Calculated properties

Q: What does hybrid DFT (HSE06) give for a Si monovacancy (V$_{\mathrm{Si}}$) in zinc blende Si$_{0.5}$Ge$_{0.5}$ (an ordered alloy, charge +1, spin 1/2, about C3v symmetry, nucleus: Si with 4 Ge at 2.40 to 2.41 Å, 6.11 Å from the atom with the most spin, mean of 3 alike) (remark: sensitive to the k-mesh; the isotropic part lacks core polarization)?
A: The ²⁹Si A-tensor principal component of least magnitude is -8.03 MHz, the middle principal silicon-29 HFC value by magnitude is -8.48 MHz and the ²⁹Si A-tensor eigenvalue of greatest magnitude is -15.0 MHz.

Task: estimate the a collision-limit estimate on CCSD(T)//PBE0-D3(BJ) result for the gas-phase reaction AlH2(NH2) → AlH2 + NH2 (remark: not checked against measurements).
Answer: log₁₀ of the upper-bound high-pressure-limit rate coefficient in s⁻¹ at 200 °C -32.2, log₁₀ of the upper-bound high-pressure-limit rate coefficient in s⁻¹ at 300 °C -23.4 and log₁₀ of the upper-bound high-pressure-limit rate coefficient in s⁻¹ at 400 °C -17.3

Task: estimate the RPBE result for Cu on Au's site in Au (Fm-3m) (remark: the same calculation in PBEsol missed its lab check).
Answer: trace of the relaxation volume tensor -5.1 Å³, rate of change of formation energy with (111) in-plane biaxial tensile strain 22 meV/% and strain derivative of the defect formation energy under uniaxial tension along [100] 3 meV/%

Q: What does HSE06 on r²SCAN geometries give for an O atom (bonded to 2 In and 1 Ga at 1.89 to 2.12 Å) in amorphous indium gallium zinc oxide with an atomic ratio of In:Ga:Zn = 2:2:1 (defect-free, quenched sample 6) (remark: such values missed their lab check; a learned potential made the glass)?
A: The C_Q (e²qQ/h) of ¹⁷O is 5.78 MHz.

Task: estimate the transition-state theory on HSE06-D3(BJ)//r²SCAN+rVV10 result for the reaction N-H* + Hf(NMe2)4 → N-Hf(NMe2)3* + HNMe2 (Hf(NMe2)4 = tetrakis(dimethylamido)hafnium) at a full inhibitor layer of dichlorodimethylsilane (bound by SiMe2Cl2 + H* → SiC2H6Cl* + HCl; 2.6 per nm²) on amorphous Si3N4 with 4.3 NH2 and 4.3 NH per nm² (1.16 nm² cell, gas at 10 Pa) (remark: not checked against measurements; its edge-sharing tetrahedra may be unusually reactive; one patch of a glass that a learned potential made; the slab has a lower form; with estimated vibrations).
Answer: log10 of net reaction events per site per second at 150 °C, disregarding competing reactions -20.0, log10 of net reaction events per site per second at 250 °C, disregarding competing reactions -17.5 and log10 of net reaction events per site per second at 350 °C, disregarding competing reactions -15.7

Task: estimate the r²SCAN+rVV10//rev-vdW-DF2 result for the reaction HCO* → CH* + O* on Mo/N-terminated β-Mo2N(001) (remark: the same calculation in rev-vdW-DF2 missed its lab check).
Answer: activation energy (E$_{a}$) relative to the adsorbed reactant state 1.25 eV

Task: estimate the LDA on r²SCAN+rVV10 geometries result for a free-standing Hf$_{0.5}$Zr$_{0.5}$O$_{2}$ slab (parent phase: tetragonal P42/nmc, orientation: (100), cation layers: 8) (indexed on a 3.6 × 3.6 × 5.2 Å cell, Hf and Zr in alternate planes, with 1 H2O taken up on each face per 37 Å² cell) (remark: not checked against measurements; it may have no barrier to the lower form; only metastable).
Answer: E$_{rel}$ w.r.t. monoclinic P21/c bulk and H$_{2}$O(g) at 0 K 298.6 meV per cation

Task: estimate the DFT (r2SCAN) result for Si$_{3}$Ge (P-4m2) doped with carbon to 2.5×10²⁰ cm⁻³ (2.08% of the germanium sites) (ordered alloy, periodic array of neutral dopants, at the undoped r2SCAN lattice) (remark: not checked against measurements).
Answer: average linear lattice strain if the cell were allowed to relax -0.234 %, relative change in lattice parameter c on relaxing the cell -0.252 %, basal-plane strain upon cell relaxation -0.225 %, linear lattice dilation per unit dopant density -9.30 Å³ and calculated change in E$_{g}$ due only to the lattice strain from the dopants -0.014 eV

Q: What does r²SCAN+rVV10 give for the reaction CH3Cl(g) → CH3* + Cl* (dissociative adsorption; CH3 goes to the Si atom and Cl to the C atom) at an atom of a step's edge and the lower terrace's nearest (bare Si and bare C) on otherwise H-covered 4H-SiC(000-1) with bilayer steps (2.62 nm² cell)?
A: The new C-Si bond length in the product is 1.90 angstrom and the new Cl-C bond length in the product is 1.83 angstrom.

Task: estimate the DFT (r2SCAN) result for the Si-O pair (Si$_{\mathrm{In}}$–O$_{\mathrm{i}}$) in cubic In$_{2}$O$_{3}$ (charge -1, on the In site with 6 O at 2.13 to 2.23 Å) (remark: such values missed their lab check, which had only other elements).
Answer: In 3d XPS binding energy shift from the pristine host (initial-state approximation, one atom 2.6 Å away from the defect center) 0.14 eV, initial-state In 3d core-level binding-energy shift relative to the perfect crystal (single atom 2.7 Å from the defect center, lower value of the 2 inequivalent sites at that distance) -0.31 eV, initial-state In 3d core-level shift (CLS, binding-energy scale) from pristine bulk for one atom in the shell 2.7 Å from the defect center, higher in value of the shell's 2 site classes 0.08 eV, In 3d XPS binding energy shift from the pristine host (initial-state approximation, one atom 3.5 Å away from the defect center) -0.46 eV, In 3d XPS binding energy shift from the pristine host (initial-state approximation, one atom 4.7 Å away from the defect center) -0.66 eV and In 3d XPS binding energy shift from the pristine host (initial-state approximation, one atom 4.9 Å away from the defect center) -0.69 eV

Task: estimate the DFT (r2SCAN) result for L12 ZrRh3 (Pm-3m) (r2SCAN structure).
Answer: ρ₀λ product (constant mean free path approximation) 7.36 ×10⁻¹⁶ Ω m²

Q: What does LAK ΔSCF on r²SCAN geometries give for an O atom (of a hydroxyl; neighbours Ga at 1.93 Å (which has 4 O), In at 2.25 Å (5 O), Zn at 2.27 Å (4 O); H at 1.018 Å; 1.02 Å from the defect) at interstitial H (charge -1; as a hydroxyl; nearest metals Zn at 2.4 Å, Ga at 2.5 Å, In at 2.6 Å, In at 2.7 Å and Zn at 3.0 Å) in amorphous InGaZnO4 (cooled at 3 K/ps) (remark: a learned potential made the glass; it may ionize in a larger cell; metals trap two of the electrons, and in HSE06 such forms are almost never as stable as charge +1; includes a lasting rearrangement of the glass; without the cell's charged background, about 0.2 eV higher per unit of positive charge)?
A: The O 1s core-level binding energy shift relative to the O average in the defect-free film is 1.48 eV.

Q: What does scalar-relativistic r²SCAN give for an isolated pair of neutral Nb and Ba atoms (lowest electronic state found, classical scattering by the repulsive part of the potential, Ba striking Nb at rest, by laboratory energy) (remark: not checked against measurements)?
A: The elastic stopping cross section at 248 eV is 669 eV Å², the elastic stopping cross section at 743 eV is 1280 eV Å², the elastic stopping cross section at 2478 eV is 2320 eV Å² and the elastic stopping cross section at 7434 eV is 3750 eV Å².

Task: estimate the DFT (r2SCAN) result for H trapped at a vacancy of C in HfC (Fm-3m) (H next to 6 Hf).
Answer: shortest H-Hf interatomic distance 2.44 angstrom and off-center displacement of H from the vacancy at the nearest ideal C site 0.00 angstrom

Task: estimate the binary-encounter-Bethe (BEB) theory on Hartree-Fock orbitals with an ωB97M-V threshold result for gaseous WO2Cl2 (name: dichlorodioxotungsten) (remark: not checked against measurements; Hartree-Fock's electronic state may differ from DFT's).
Answer: total electron impact ionisation cross-section at 100 eV 11.6 Å², total electron impact ionisation cross-section at 200 eV 9.58 Å², total electron impact ionisation cross-section at 500 eV 5.82 Å² and total electron impact ionisation cross-section at 1000 eV 3.58 Å²

Task: estimate the RPBE on r²SCAN geometries result for the antiphase boundary on (110) in RhAl (Pm-3m) (with a shift of 1/2[1-11], after sliding sideways from the ideal structure, under 2% tensile biaxial strain in the plane) (remark: the same calculation in r2SCAN missed its lab check).
Answer: planar fault energy 632 mJ/m²

Task: estimate the LC-ωPBE-D3(BJ)/SMD//B3LYP-D4 result for the wet chemical oxidation of the Ge-Si bond in SiGe (cluster model Ge(SiH$_{3}$)(OH)$_{2}$-SiH$_{3}$) by HO$_{2}$⁻ in water (3 further explicit waters, etchant at 1 mol/L, multistep oxidation) (remark: this method missed its lab check).
Answer: G(reactant complex) − G(separated reactants) at 25 °C 24.5 kJ/mol, ΔG of the first intermediate (adduct) vs. separated reactants at 25 °C 13.1 kJ/mol, Gibbs energy of the second transition state relative to the separated reactants (Si-O forms and Ge-O breaks, 25 °C) 27.6 kJ/mol, Gibbs energy of the second intermediate relative to the separated reactants (with the bond whole, 25 °C) 13.5 kJ/mol, relative Gibbs energy of TS3 (Ge-Si scission, 25 °C, separated reactants = 0) 41.5 kJ/mol and Gibbs energy of the third intermediate relative to the separated reactants (with the bond broken and nothing in its place, 25 °C) 17.9 kJ/mol

Task: estimate the r²SCAN-D4//ωB97X-D3(BJ) result for the gas-phase dissociation c-C4H2F6 → C4H2F5 (SMILES F[C]1CC(F)(F)C1(F)F) + F (parent molecule: 1,1,2,2,3,3-hexafluorocyclobutane) (remark: not checked against measurements).
Answer: 0 K bond dissociation energy 4.89 eV

Task: estimate the scalar-relativistic ωB97M-V result for a neutral Rh atom interacting with a neutral La atom in vacuum (lowest electronic state found, relative to the separate atoms) (remark: not checked against measurements).
Answer: E$_{int}$ at R = 0.8 Å 671.5 eV, E$_{int}$ at R = 0.9 Å 417.4 eV, E$_{int}$ at R = 1 Å 254.6 eV, E$_{int}$ at R = 1.1 Å 153.5 eV, E$_{int}$ at R = 1.2 Å 91.65 eV and E$_{int}$ at R = 1.3 Å 53.74 eV

Q: What does PBE0-D3(BJ)//ωB97X-D3(BJ) give for the gas-phase dissociative electron attachment e⁻ + GaMe2(NHMe) → GaMe(NHMe) + CH3⁻ (remark: not checked against measurements)?
A: The 0 K thermochemical limit for the reaction is 3.25 eV.

Q: What does HSE06 ΔSCF on r²SCAN geometries give for an Ir interstitial defect (Ir$_{\mathrm{i}}$) in GaN (charge +1, atom: Ga with 3 N at 1.88 to 2.12 Å and 1 Ir at 2.29 Å, 2.3 Å from the defect) (remark: such values missed their lab check, which had only other elements)?
A: The Ga 2p core-level shift relative to the perfect crystal is 0.68 eV.

Q: What does HSE06 ΔSCF on r²SCAN+rVV10 geometries give for a B atom (in BClH2N; bonded to N and Cl, and to O of the surface) of the adsorbed product of the step O-BCl2* + NH3 → O-BCl(NH2)* + HCl (earlier: BCl3 binds at O-H and loses Cl as HCl) on α-cristobalite SiO$_{2}$(101) slab with single (Q3) silanols at a coverage of 4.9 nm⁻² (coverage 0.61 per nm²) (remark: not checked against measurements; the product may have lower forms)?
A: The B 1s XPS peak shift in binding energy, referenced to B with 3 bonded Cl neighbours in BCl$_{3}$ vapour is -1.56 eV.

Task: estimate the DFT-PBEsol result for Ru (P63/mmc) (in uniaxial strain normal to (11-20), lateral lattice held).
Answer: true axial stress σ$_{t}$ under 1.2% tensile strain 7.06 GPa, true axial stress σ$_{t}$ under 3% tensile strain 16.3 GPa, true axial stress σ$_{t}$ under 6% tensile strain 28.4 GPa and true axial stress σ$_{t}$ under 9% tensile strain 36.9 GPa

Task: estimate the DFT (r2SCAN) result for off-center Cl on the Ru site in tetragonal Al$_{3}$Ru$_{2}$ (No. 139) (remark: not checked against measurements).
Answer: relative formation energy of Cl (most stable site = 0) under extreme Ru-rich conditions, at which a native defect forms at no energy cost 3.21 eV, relative formation energy of Cl (most stable site = 0) under extreme Al-rich conditions, at which a native defect forms at no energy cost 0.00 eV and ΔE$_{f}$ relative to the most stable Cl site (midpoint chemical potentials) 1.43 eV